Calculated properties

## orthorhombic AuFr₃Cl₂ [Immm, no. 71]
r2SCAN+rVV10 results
average Fr Bader charge: 0.84 e
average Au Bader charge: -0.79 e
average Cl Bader charge: -0.86 e

## tetragonal Nb₃Ba₄O₁₀ [I4/mmm, no. 139]
r²SCAN results
average Ba Bader charge: 1.54 e
average Nb Bader charge: 2.46 e
average O Bader charge: -1.36 e

## TlCdZrF7 [Cmcm]
r²SCAN results
average Tl Bader charge: 0.92 e
average Cd Bader charge: 1.56 e
average Zr Bader charge: 2.88 e
average F Bader charge: -0.77 e

## tetragonal Sn₂OsNiNb₂ [I4̄2d, no. 122]
r²SCAN results
average Nb Bader charge: 1.22 e
average Ni Bader charge: -1.01 e
average Os Bader charge: -1.58 e
average Sn Bader charge: 0.07 e

## orthorhombic FeCrTi [Amm2, no. 38]
r²SCAN results
average Ti Bader charge: 1.29 e
average Cr Bader charge: -0.40 e
average Fe Bader charge: -0.88 e

## cubic Al₂₀Cr₂La [Fd3̄m, no. 227]
r²SCAN results
average La Bader charge: 1.06 e
average Cr Bader charge: -1.40 e
average Al Bader charge: 0.09 e

## monoclinic UScSr₂S₆ [P2₁/c, no. 14]
r²SCAN results
average Sr Bader charge: 1.57 e
average Sc Bader charge: 1.89 e
average U Bader charge: 2.18 e
average S Bader charge: -1.20 e

## Na3WF8 [C2/c]
r2SCAN+U results
average Na Bader charge: 0.91 e
average W Bader charge: 3.18 e
average F Bader charge: -0.74 e

## monoclinic iron(III) niobate [P2/c, no. 13]
r2SCAN+U results
average Fe Bader charge: 1.99 e
average Nb Bader charge: 2.87 e
average O Bader charge: -1.22 e

## monoclinic Pt₅Sb₂ [C2/c, no. 15]
r²SCAN results
average Pt Bader charge: -0.38 e
average Sb Bader charge: 0.95 e

## rhombohedral Zn₂Pd₄ScY [R3̄m, no. 166]
r²SCAN results
average Y Bader charge: 1.76 e
average Sc Bader charge: 1.63 e
average Pd Bader charge: -0.94 e
average Zn Bader charge: 0.19 e

## monoclinic PaPb₂Cs₃Te₆ [C2/m, no. 12]
r2SCAN+rVV10 results
average Cs Bader charge: 0.76 e
average Pb Bader charge: 0.80 e
average Pa Bader charge: 1.94 e
average Te Bader charge: -0.97 e

## orthorhombic Zr₂At₅Cl [Amm2, no. 38]
r2SCAN+rVV10 results
average Zr Bader charge: 1.63 e
average At Bader charge: -0.51 e
average Cl Bader charge: -0.70 e

## hexagonal Sn₂Al₄Sr₃ [P6̄2m, no. 189]
r²SCAN results
average Sr Bader charge: 1.29 e
average Al Bader charge: -0.20 e
average Sn Bader charge: -1.53 e

## triclinic C₁₀H₁₆CoO₁₀ [P1̄, no. 2]
r2SCAN+U+rVV10 results
average Co Bader charge: 1.48 e
average H Bader charge: 0.35 e
average C Bader charge: 0.54 e
average O Bader charge: -1.25 e

## orthorhombic SnAg₂La₃ [Cmmm, no. 65]
r²SCAN results
average La Bader charge: 1.27 e
average Ag Bader charge: -1.15 e
average Sn Bader charge: -1.52 e